## Mo(PF3)* → Mo* + PF3* on the Mo/N-terminated β-Mo2N(001) surface
r2SCAN+rVV10//rev-vdW-DF2 results
remark: the same calculation in rev-vdW-DF2 missed its lab check; further bonds break past the saddle; the top lies below the separated reactants or products
activation barrier relative to the adsorbed reactant: 0.20 eV

## reaction Ir(MeCp)(cod)* → Ir(cod)* + (MeCp)* on Ir(211), cod: 1,5-cyclooctadiene
r2SCAN+rVV10//rev-vdW-DF2 results
remark: the same calculation in rev-vdW-DF2 missed its lab check; an adsorbate's ring lies on the surface, and has nearly left its metal
activation barrier relative to the adsorbed reactant: 0.26 eV